DFT results

Compound  Space group  Case  measured  Method  Remark  Result
As3PO2S4  P-1, triclinic  -  -  r2SCAN+D4  -  volume per atom 23.2 Å^3/atom
Er(OH)3  P6_3/m, hexagonal  -  -  DFT-HSE06  4f levels left out  calculated bandgap 5.61 eV
BaCuSF  P4/nmm, tetragonal  -  band gap 3.2 eV (298 K, bulk sample, undoped)  DFT-HSE06  -  calculated bandgap 2.82 eV
AlTi3CN3  Pm-3m  -  -  DFT-r2SCAN  -  modulus of elasticity in shear 213 GPa; tensile modulus 510 GPa
CuIrTe2  P3m1  -  -  r2SCAN+D4  -  ΔH_f -0.01 eV atom⁻¹
Na2FeO3  Cc, monoclinic  -  -  r2SCAN+U  -  magnetic moment 0.00 μB per atom
AgMnO2  C2/m  -  -  DFT-r2SCAN  -  volume per atom 12.5 Å^3/atom
AsCl9  C2/c, monoclinic  -  -  r2SCAN+D4  -  density ρ 2.13 g/cc
RbScF4  Cmcm, orthorhombic  -  -  a learned potential, on a structure that the potential relaxed and DFT didn't  -  volume of the MLFF-optimized structure without DFT optimization 17.59 Å^3/atom; MLFF formation energy E_form of the MLFF-optimised structure without DFT re-optimisation -3.892 eV atom⁻¹; energy relative to competing phases from a machine-learning potential, on a geometry optimized with the potential but not with DFT 17 meV per atom
Cs3PtH  Pm-3m  -  -  DFT-HSE06  -  calculated bandgap 1.88 eV
Y4MnFe3O12  P2_1/c, monoclinic  -  -  a study of an altermagnet's splitting in HSE06 (with r2SCAN's k-mesh correction)  from a coarse k-mesh  HSE06-calculated average altermagnetic (AM) splitting of opposite-spin bands 0.134 eV
Np2Co2In  P4/mbm, tetragonal  -  -  DFT-r2SCAN  -  maximum local moment m_max 3.44 μB; μ_0M 0.73 T; absolute spin polarisation at the Fermi level 56 %
Pd5Br2Cl8  C2/m, monoclinic  -  -  r2SCAN+rVV10  -  ΔH_f -0.64 eV atom⁻¹
BaHgPb  P6_3mc, hexagonal  -  -  DFT-r2SCAN  -  ΔH_f -0.65 eV atom⁻¹
Cs2K2AuBi  P-6m2  -  -  r2SCAN+rVV10  -  modulus of elasticity in shear 8 GPa; tensile modulus 20 GPa
SrRu2Si2  I4/mmm, tetragonal  -  -  DFT-r2SCAN  -  ΔH_f -0.74 eV atom⁻¹
OsInGa2  P4_2/mnm, tetragonal  -  -  DFT-r2SCAN  -  density ρ 9.62 g/cc; formation energy ΔE_cp relative to the most competing phases 62 meV per atom; cohesive energy of the solid 4.21 eV atom⁻¹
AcAlF6  R-3m, rhombohedral  -  -  DFT-HSE06  -  magnetic moment 0.00 μB per atom
Dy3Pt5Al  P-62m  -  -  DFT-PBE  -  density ρ 14.20 g/cc; formation energy ΔE_cp relative to the most competing phases 21 meV per atom; total density of states (TDOS) at E_F 0.46 per eV per atom
RbTlW2O8  C2/c, monoclinic  -  -  r2SCANh  -  magnetic moment 0.00 μB per atom
Li2Mg(CO3)2  P-1, triclinic  -  -  r2SCAN+rVV10  -  bulk modulus 80 GPa
La4AsP2  I-42d, tetragonal  -  -  DFT-r2SCAN  -  calculated bandgap 0.00 eV
LaMo4N5  P4/mmm  no spin  -  DFT-r2SCAN  -  volume per atom 12.4 Å^3/atom
ZrOSe  P4/nmm, tetragonal  -  -  r2SCAN+rVV10  -  ΔH_f -2.68 eV atom⁻¹